DFT results

compound, case, theory, remark, result
self-trapped holes (a peroxide at charge +2) in amorphous In2O3, "on atoms within a few Å of an O site at the top of the valence band, originally bonded to In at 2.06 Å, In at 2.10 Å, In at 2.12 Å, Fermi level at the conduction band minimum, against the perfect film", DD-PBE0, "a learned potential made the glass; not checked against measurements, and a related check on crystals missed; a single hole may be bound too weakly; one site in one model; includes a lasting rearrangement of the glass", formation energy (charge +1) 1.30 eV
surface-bound W(CH2)(CH3) on silicon-terminated tetragonal WSi2(112), -, r2SCAN+rVV10//rev-vdW-DF2, the same calculation in rev-vdW-DF2 missed its lab check, "formation energy (against W(s), CH4(g) and H2(g)) 1.32 eV"
O interstitial near the amorphous SiO2/amorphous InGaZnO4 interface, "3.0 Å into the amorphous InGaZnO4 from interface 2, bonded to 1 In + 1 O at charge +1, bonded to 3 In at charge -2, Fermi level at the VBM of amorphous InGaZnO4, against O2 molecules", HISS, one site in one model; not converged with the cell's size; its depth differs with its charge; not checked against measurements, formation energy (charge -2) 6.10 eV
CH2 adsorbed on the Si-terminated CoSi2(111) surface precovered with 16.1 Si atoms/nm², surface cell area 1.12 nm², r2SCAN+rVV10//rev-vdW-DF2, the same calculation in rev-vdW-DF2 missed its lab check on clean surfaces, formation energy (against CH4(g) and H2(g)) 1.42 eV; change in adsorption energy from the clean surface (positive if weaker) 0.67 eV
cyclo[CCCHCHCHCH]* on Mo(321), -, r2SCAN+rVV10//rev-vdW-DF2, the same calculation in rev-vdW-DF2 missed its lab check, formation energy (against CH4(g) and H2(g)) 5.36 eV
interstitial H near the interface of nitrided SiO2 on 4H-SiC(11-20), "1.5 Å into the 4H-SiC from interface 2, bonded to 1 N at charge +1, bonded to 2 Si at charge -1, Fermi level at the VBM of 4H-SiC, against H2 molecules", r2SCAN meta-GGA, one site in one model; not checked against measurements, formation energy (charge +1) 0.66 eV; formation energy (charge 0) 2.08 eV
interstitial oxygen near the interface between amorphous Al2O3 and bixbyite In2O3(001), "1.9 Å into the amorphous Al2O3 from interface 2, bonded to 2 Al + 1 In at charge +2, bonded to 4 Al at charge -2, Fermi level at the VBM of bixbyite In2O3, against O2 molecules", HSE06 hybrid DFT, one site in one model; the defect moves or rebonds away from this site; not checked against measurements, formation energy (charge 0) 1.27 eV
Cl at an interstitial site in amorphous In-Zn oxide (In:Zn = 1:1 at. ratio), "average over sites, Fermi energy at the conduction band bottom, with respect to ½Cl2", HSE06 hybrid DFT, a learned potential made the glass; not checked against measurements, formation energy (charge -1) -0.34 eV
SiClF2* on Si-terminated NiSi2(111), -, RPBE//rev-vdW-DF2, the same calculation in rev-vdW-DF2 missed its lab check, "formation energy (against HF(g), SiH4(g), HCl(g) and H2(g)) -3.19 eV"
BBB adsorbed on Al-terminated γ-TiAl(110), -, r2SCAN+rVV10//rev-vdW-DF2, the same calculation in rev-vdW-DF2 missed its lab check; the slab's lower magnetic state isn't used, formation energy (against BH3(g) and H2(g)) -2.97 eV
SiCl* on Si-terminated NbSi2(10-12), -, RPBE//rev-vdW-DF2, the same calculation in rev-vdW-DF2 missed its lab check, "formation energy (against SiH4(g), HCl(g) and H2(g)) -1.16 eV"
atomic H adsorbed on Co/Si-terminated CoSi(100), -, optB88-vdW//rev-vdW-DF2, the same calculation in rev-vdW-DF2 missed its lab check, formation energy (against H2(g)) -0.19 eV